Calculated properties

When SbAsO4 (P21/m) is calculated with HSE06, the calculated min. direct gap is 4.91 eV and the calculated fundamental gap including spin–orbit effects is 4.65 eV. When MgHfAgB3 (P-3m1) is calculated with PBEsol, the 300 K nanowire resistivity for a square cross section 8 nm on a side is 22.2 uOhm cm. When NbMnB4 (P6/mmm) is calculated with r²SCAN, the enthalpy of formation is -0.5 eV per atom. We ran r²SCAN on Fe8Sn (R-3) and found that its largest local moment is 2.80 μ_B, its magnetic polarization J is 2.14 T, its absolute spin polarisation at the Fermi level is 32 % and its lowest energy among non-FM spin configurations, referenced to FM is 258 meV per magnetic atom. When ThV4O12 (Pbcn) is calculated with r²SCAN, the net magnetic moment μ is 0.0 Bohr magnetons per atom. When Li3MgSbO5 (P-1) is calculated with r²SCAN, the enthalpy of formation is -2.2 eV per atom. We ran r²SCAN on MoAl2As2S2 (R3m) and found that its enthalpy of formation is -0.8 eV per atom. When Ti8N7 (Fmmm) is calculated with r²SCAN, the enthalpy of formation is -1.9 eV per atom. We ran r²SCAN, from the optical spectrum on CaY6SbS7 (F-43m) and found that its Drude plasma energy ħω_p is 3.49 eV. When GdAlNb2O6 (Ima2) is calculated with r²SCAN, the shear modulus of elasticity is 78 GPa and the elastic modulus is 202 GPa. When TiNb3Te3I5 (100) (Cm) is calculated with r²SCAN+rVV10, the surface energy γ is 0.3 J/m². We ran r²SCAN, quasi-harmonic to first order on ScV(BO3)2 (R-3) and found that its direction-averaged linear expansion coefficient αL(300 K) computed with the r2SCAN functional is 5.1 ppm/°C, its r²SCAN mean coefficient of linear thermal expansion (CLTE) between 300 and 1000 K is 6.5 ppm/°C, its average Grüneisen parameter at room temperature (r2SCAN) is 1.02 and its r2SCAN thermal pressure coefficient at room temperature is 2.74 MPa/K.